With r²SCAN with spin–orbit coupling, we obtain for CB electrons in laurionite-type lead hydroxybromide a Seebeck coefficient at 900 K (doping 1e+18 per cm³) of -733 μV/K, a Seebeck coefficient at 900 K (doping 1e+19 per cm³) of -535 μV/K, a Seebeck coefficient at 900 K (doping 1e+20 per cm³) of -338 μV/K and a Seebeck coefficient at 900 K (doping 1e+21 per cm³) of -153 μV/K. Calculations on electrons in Zn3BeS4 (I-42m) with r²SCAN with spin–orbit coupling yield a Seebeck coefficient at 900 K (doping 1e+18 per cm³) of -490 μV/K, a Seebeck coefficient at 900 K (doping 1e+19 per cm³) of -299 μV/K and a Seebeck coefficient at 900 K (doping 1e+20 per cm³) of -163 μV/K.